Formula	Space group	System	Theory	Remark	Result
elementary step CH3CH(CH3)OH* → CH3CH(CH2)OH* + H* on CH2CHCH2-covered Rh(111) with 3.0 preadsorbed CH2CHCH2 per nm²	-	surface cell area 1.01 nm²	optB88-vdW//rev-vdW-DF2	the same calculation in rev-vdW-DF2 missed its lab check on clean surfaces' barriers	barrier height from the adsorbed reactant to the transition state 0.98 eV
monoclinic HfO2	P21/c	F on O's site next to Sc on Hf's site, charge +1, spin 1/2, on the O site with 3 Hf at a mean 2.08 Å, about C1 symmetry, nucleus: F with 2 Hf at 2.15 to 2.27 Å and 1 Sc at 2.19 Å, part of the defect, 2.78 Å from the atom with the most spin	r²SCAN on HSE06 geometries	-	net spin within the atom's Voronoi cell 0.006 electrons
clean anatase TiO2(101)	-	ligand transfer O* + MoF6 → O-MoF5* + F*, which hands F to a top Ti atom (originally bonded to 5 O), 1.55 nm² surface cell	r²SCAN+rVV10	-	length of the F–Ti bond formed in the reaction, in the product geometry 1.78 Å; length of the Mo–O bond formed in the reaction, in the product geometry 1.73 Å
low-cristobalite SiO2 (101) facet terminated by single silanols at 4.9/nm²	-	O atom (bonded to W; one of 2 alike) of intact adsorbed WO2Cl2, 0.61 nm⁻² coverage	PBEsol ΔSCF on r²SCAN+rVV10 geometries	its lab check passed, but had no case like this	BE(O 1s) relative to E_vac of the surface prior to adsorption (single-line experimental calibration) 537.33 eV; O 1s binding energy shift relative to the substrate peak -0.61 eV
the reaction Ir(MeCp)(chd)* → Ir(cyclo[C(CH2)CHCHCHCH])(chd)* + H* on Ir(111) precovered with 5.6 CO per nm²	-	1.61 nm² cell, chd: 1,3-cyclohexadiene	rev-vdW-DF2	this method missed its lab check on clean surfaces' barriers; includes a transfer of charge that depends on the cell, and is probably overstated	barrier height from the adsorbed reactant to the transition state 0.63 eV
clean Ge(100)-p(2×2) buckled-dimer surface after addition of 3.1 HCl per nm²	-	recoil ejection of H from the surface, hydrogen at a depth of 0.52 Å from the slab's highest atom, attached through 1 H–Ge bond, recoiling perpendicularly outward, 0 K, 1.28 nm² cell	HSE06 on r²SCAN geometries	the same calculation in r2SCAN missed its lab check on differences between elements' cohesive energies	energy to remove a neutral H atom to infinity without relaxation 3.14 eV
amorphous In-Ga-Zn oxide (In:Ga:Zn = 1:3:6)	-	Zn atom (with a share of the trapped electrons; neighbours O at 2.00, 2.02 and 2.05 Å; nearest metal Zn at 2.53 Å; 1.69 Å from the defect) at an O vacancy (charge 0; the missing O was bonded to 1 Ga and 3 Zn; nearest metals Zn at 1.7 Å, Zn at 1.7 Å, Zn at 1.9 Å, Ga at 2.1 Å and Ga at 3.3 Å)	r²SCAN ΔSCF	not checked against measurements; a learned potential made the glass	zinc 2p core-level binding energy minus its mean value in the film without defects -0.06 eV
a single W adatom at a B step (with a triangular microfacet) of Os(0001)	-	-	transition-state theory on r²SCAN+rVV10	this method missed its lab check on barriers	rate constant k(25 °C) per path for hops along the step's lower edge 1.4e-07 s⁻¹; rate constant k(100 °C) per path for hops along the step's lower edge 0.00095 s⁻¹; rate constant k(250 °C) per path for hops along the step's lower edge 23 s⁻¹; rate constant k(400 °C) per path for hops along the step's lower edge 6000 s⁻¹
amorphous InGaZnO_x (In/Ga/Zn molar ratio 5/1/6)	-	O atom (bonded to 1 In and 3 Zn; 3.04 Å from the defect) at an O vacancy holding one H (charge -1; as H on metal; the missing O was bonded to 3 In and 1 Zn; nearest metals Zn at 1.7 Å, In at 1.9 Å, In at 2.7 Å, Zn at 3.1 Å and In at 3.2 Å)	r²SCAN	such values missed their lab check; a learned potential made the glass; metals trap two of the electrons, and in HSE06 such forms are almost never as stable as charge +1	C_Q(¹⁷O) -2.91 MHz; asymmetry η_Q of the quadrupole coupling tensor 0.51
V_O in a-In-Ga-Sn-O (In:Ga:Sn = 4:1:1)	-	mean value over the sites	r²SCAN	a learned potential made the glass; not checked against measurements	lowest one-hop vacancy diffusion barrier, q = +2 0.66 eV
bare (100) surface of MgO	-	ordered monolayer of the phosphonic acid C10H6F17O3P (R-PO(OH)2 → RPO3H* + H*, R = 1H,1H,2H,2H-perfluorodecyl, H* on a surface anion), grafting density 3.25 molecules/nm², 2 per simulation cell	rev-vdW-DF2	this kind of calculation missed its lab check	molecular layer thickness, taken as the vertical distance from the uncoated surface's top atom to the layer's top atom, H not counted 15.2 Å
the aqueous cleavage of the Si-O bond of Si(OH)3-OC2H5 (a cluster model of deposited SiO2) by water (helped by H3PO4)	-	3 further explicit waters, etchant at 1 mol/L, associative path	ωB97M-V/C-PCM//B3LYP-D4	this method missed its lab check	reactant-complex free energy at 25 °C, referenced to the free reactants 29.2 kJ mol⁻¹; relative free energy ΔG of the adduct IM1 at 25 °C (separated reactants taken as zero) 68.7 kJ mol⁻¹; Gibbs free energy of the second transition state (H transfer) relative to the separated reactants at 25 °C 71.3 kJ mol⁻¹; relative Gibbs energy of the adduct INT2 (25 °C, separated reactants as zero) 68.5 kJ mol⁻¹; Gibbs free energy of the product complex relative to the separated reactants at 25 °C 5.5 kJ mol⁻¹
wurtzite GaN	-	Ca_Ga–Be_Ga complex, ground-state configuration in each charge state	DD-r²SCAN	not checked against measurements	relaxation volume in charge state 0 4.2 Å^3; strain derivative of the formation energy in charge state 0 under tensile biaxial strain in the (001) plane -86 meV/%; lowest slope of formation energy vs. tensile strain among defect orientations, uniaxial stress along [100], charge 0 -75 meV/%; highest slope of formation energy vs. tensile strain among defect orientations, uniaxial stress along [100], charge 0 47 meV/%
reaction Ru(acac)2(CO)2* → Ru(acac)2(CO)* + CO* on Al-terminated RuAl(100) precovered with 22.3 Ru per nm²	-	1.61 nm² cell, acac: acetylacetonate	optB88-vdW//rev-vdW-DF2	the same calculation in rev-vdW-DF2 missed its lab check on clean surfaces' barriers; the program warned about an electronic state; the search may have missed a lower arrangement of the layer; the clean surface was searched harder than the layer; it binds differently on the clean surface	TS energy shift, covered minus clean surface, gas-referenced -1.49 eV
rearranged F-bearing amorphous Al2O3 surface at an adsorbed HF coverage of 7.2 nm⁻²	-	1.11 nm² surface cell	r²SCAN+rVV10	a rebuilt layer, which a real surface needn't reach; one patch of a glass that a learned potential made	conduction band minimum of the slab's upper half relative to vacuum -2.39 eV
an adatom of Ni on free-standing monolayer WS2 (2H) under 2% biaxial compression	-	-	HSE	-	most stable charge state for E_F at midgap 0.00 e; upper end of the range of stable charges 1 e; smallest stable q (signed) 0.00 e
adsorbed SiH3 on the Si-terminated CoSi2(111) slab with a preadsorbed iPr-dad coverage of 0.7 nm⁻²	-	1.49 nm² cell, iPr-dad: 1,4-diisopropyl-1,4-diazabutadiene	rev-vdW-DF2	-	minimum bond length from adsorbed-species silicon to surface cobalt 2.36 Å; shortest Si(adsorbate)–Si(surface) bond length 2.87 Å; intra-adsorbate Si–H bond length 1.51 Å
elementary step HCOOH* → COOH* + H* on C2H5-covered Ru(10-15) with 5.9 preadsorbed C2H5 per nm²	-	surface cell area 1.35 nm²	RPBE//rev-vdW-DF2	the layer rearranges into a lower form than its reference; the layer rearranges into a higher form than its reference, and a lower one may exist; the layer has a lower arrangement that the search missed; the search may have missed a lower arrangement of the layer	reverse activation barrier from the separately adsorbed products 1.62 eV
splitting of Hf(NH)F2* into HfF2* + NH* on the mixed hafnium/nitrogen-terminated HfN(100) surface	-	-	harmonic transition-state theory on r²SCAN+rVV10//rev-vdW-DF2	the same calculation in rev-vdW-DF2 missed its lab check on barriers	base-10 logarithm of the forward reaction rate constant in s⁻¹ at 200 °C -8.9; base-10 logarithm of the forward reaction rate constant in s⁻¹ at 300 °C -5.1; base-10 logarithm of the forward reaction rate constant in s⁻¹ at 400 °C -2.5; common logarithm of the rate constant of the back reaction in s⁻¹ per site, at 300 °C and unit coverages 7.0
InGaZnO4	P2/m	point defect Rh_Ga, Ga and Zn ordered in rows, charge -1, spin 1/2, about Cs symmetry, nucleus: In with 6 O at 2.15 to 2.23 Å, 3.63 Å from the atom with the most spin, mean of 2 alike	r²SCAN on HSE06 geometries	-	quadrupolar coupling constant C_Q of ¹¹⁵In 163 MHz; net spin within the atom's Voronoi cell 0.000 electrons
β-Ga2O3	-	v_O–C_O complex, on O bonded to 3 Ga at 1.91 Å on average and O bonded to 4 Ga at 2.01 Å on average, magnetization 1 μB per cell at charge -1 and 0 μB per cell at charge -2, not the lowest-energy form at charge -2	HISS	one charge is never the lowest (negative U); such values missed their lab check	E_opt (vertical), electron photoionization to the conduction band from charge -2 1.96 eV
diamond(100)-(2×1) with 1 H per dimer carbon (2 per dimer)	-	etch step (*C)2(*CH)CH + H2O(g) → (*C)(*CH)CH(OH) + *CH (H2O breaking the C-C back bond), 1.01 nm² surface cell	r²SCAN+rVV10	-	C-O distance at the transition state (a bond that the reaction forms) 2.17 Å; C-H distance at the transition state (a bond that the reaction forms) 1.14 Å; scissile O–H bond length in the transition structure 1.88 Å; scissile C–C bond length in the transition-state geometry 2.31 Å; lower bound for the imaginary wavenumber at the transition state 384 cm^-1
otherwise H-covered Si(001)-2×1	-	reaction H2Se(g) → SeH* + H* (dissociative adsorption) at neighbouring atoms of two dimers in one row (bare Si and bare Si), 2.36 nm² cell	RPBE//r²SCAN+rVV10	not checked against measurements	adsorption energy before reaction (negative if bound) -0.38 eV; energy of reaction, from isolated reactants to product -2.52 eV
shorted capacitor of wurtzite Al0.67Sc0.33N (0001) on Mo(110) and under Ti-ended TiN(111)	-	8 cation planes thick, ordered alloy with zigzag chains of the rarer cation, bcc Mo and rock-salt TiN strained to fit the film, abrupt single-domain model, polarized toward the top interface	RPBE on r²SCAN+rVV10 geometries	not checked against measurements; the top electrode is strained by up to 5.6%	out-of-plane internal field E_int in the film (positive if parallel to the polarization) 3.6 MV/cm
cubic GaSb	-	H_i–v_Sb complex, charge state +2	r²SCAN	such values missed their lab check, which had only other elements; one k-point can split like atoms by about 0.3 eV	initial-state Ga 2p core-level shift ΔE_B with respect to the perfect crystal for the atom at 2.1 Å from the defect centre -0.04 eV; ΔE_B(Ga 2p) relative to the perfect crystal (initial state, mean of 2 atoms 3.3 Å from the defect centre) 0.94 eV; initial-state Ga 2p core-level shift ΔE_B with respect to the perfect crystal for the atom at 3.4 Å from the defect centre 1.00 eV; ΔE_B(Sb 3d) relative to the perfect crystal (initial state, mean of 3 atoms 3.9 Å from the defect centre) 0.25 eV; ΔE_B(Sb 3d) relative to the perfect crystal (initial state, mean of 6 atoms 4.4 Å from the defect centre) 0.45 eV; ΔE_B(Sb 3d) relative to the perfect crystal (initial state, mean of 3 atoms 4.8 Å from the defect centre) 0.49 eV
initially unpassivated tungsten (100) surface with fluorine adsorbed to an areal density of 7.5 atoms/nm²	-	removal of one surface atom as WF(g), 0.80 nm² surface cell	RPBE//r²SCAN+rVV10	not checked against measurements; an upper bound; r2SCAN+rVV10's magnetism here may be an artefact	lowest removal energy found among the sites, with any ligands supplied by the surface 7.37 eV
4H-SiC	P63mc	O_i–Sc_Si complex, 4H polytype, charge 0, spin 1/2, on the quasi-cubic site of Si, about Cs symmetry, nucleus: Si with 4 C at 1.84 to 1.93 Å, 4.8 Å from the atom with the most spin	HSE	the isotropic part lacks core polarization	isotropic part of the ²⁹Si hyperfine tensor -7.73 MHz; anisotropic part b of the silicon-29 hyperfine interaction (where A∥ = a + 2b) -1.60 MHz
amorphous InGaZnO_x (In/Ga/Zn molar ratio 3/1/1)	-	Ga atom (with a share of the trapped electrons; neighbours O at 1.88, 1.90 and 1.96 Å; nearest metal In at 2.71 Å; 1.75 Å from the defect) at an O vacancy with one H 2.7 Å away (charge -1; as H on metal; the missing O was bonded to 2 In and 1 Ga; the metals nearest to the vacant site are In at 1.5 Å, Ga at 1.7 Å, In at 2.9 Å, Zn at 3.2 Å and In at 3.3 Å)	HSE06 on r²SCAN geometries	such values missed their lab check; a learned potential made the glass; metals trap two of the electrons, and in HSE06 such forms are almost never as stable as charge +1; includes a lasting rearrangement of the glass	NQCC C_Q for Ga-71 -10.3 MHz; asymmetry η_Q of the quadrupole coupling tensor 0.22
bare TiN(100)	-	surface Ti atom (bonded to 5 N, and to Co of the adsorbate; level with the adsorbate-free surface's top heavy atom) beside the adsorbed product of the step CCTBA → CO* + C11H10Co2O5* (CCTBA dissociates at its Co-C bond), coverage 0.86 per nm²	r²SCAN ΔSCF on r²SCAN+rVV10 geometries	its lab check passed, but had no case like this; its calibration, in a metal, may not carry over; the product may have lower forms	E_B(Ti 2p3/2) (E_F = 0, calibrated to one experimental line) 455.01 eV
third intermediate in the aqueous cleavage of the Si-O bond of Si(NH2)2(OH)-OSiH3 (a cluster model of silicon oxynitride) by HF with HCl	-	3 further explicit waters, etchant at 1 mol/L, its parts already together, associative path; at this point: adduct	ωB97M-V/SMD//B3LYP-D4	-	Si-O Wiberg bond order (bond to the leaving group) 0.70; partial charge on the central Si from IAO population analysis 1.91 e; leaving O atom charge (IAO) -1.02 e; WBI(Si–F, new bond) 0.59
In-Zn-O in the amorphous phase (In:Zn at. ratio 1:2)	-	O atom (bonded to 4 Zn; 3.02 Å from the defect) at an O vacancy with two H 4.3 Å away (charge 0; as two H on metals; the missing O was bonded to 4 In; the metals nearest to the vacant site are In at 2.2 Å, In at 2.7 Å, In at 2.7 Å, In at 2.9 Å and Zn at 3.0 Å)	LAK on r²SCAN geometries	such values missed their lab check; a learned potential made the glass; includes a lasting rearrangement of the glass	C_Q(¹⁷O) 2.61 MHz
the aqueous equilibrium [Hg(C2O4)(H2O)3] + C2O4²⁻ ⇌ [Hg(C2O4)2(H2O)2]²⁻ + H2O	-	ligand, in any protonation state: oxalate	DLPNO-CCSD(T)/CBS//B3LYP-D4 plus ωB97M-V/SMD solvation with no outer waters	the same calculation in ωB97M-V/SMD missed its lab check; the method's mean absolute error on like measurements is 9.5 log units	decadic logarithm of the complexation constant at 25 °C 10.0